First-principles data

Calculations on a defect pair of an As-on-Ga antisite and a Ga-on-As antisite in GaAs (charge -1, spin 1/2, about C3v symmetry, nucleus: As with 3 Ga at 2.46 Å and 1 As at 2.52 Å, with the most spin, mean of 3 alike) with HSE06 (remark: this charge is never the stable one; the isotropic part lacks core polarization; in a test radical the isotropic part was over 25% off the all-electron value) yield a ⁷⁵As hyperfine principal component A<sub>1</sub> (ordered by increasing magnitude) of 223 MHz, an intermediate-magnitude principal value of the ⁷⁵As hyperfine tensor of 226 MHz and a ⁷⁵As A-tensor principal value A<sub>3</sub> (ordered by increasing magnitude) of 361 MHz.